DFT results

r2SCAN predicts that HfNiGa [P-62m] has a volume of 15.1 Å³ per atom.